DFT results

1. Al5N2PSbAs in Cm: DFT (r2SCAN) (remark: doubtful: the cell and its end members may not have kept one structure) ΔE_mix vs. Imm2 Al5N2PAs2 and Imm2 Al5N2PSb2 21.64 meV atom⁻¹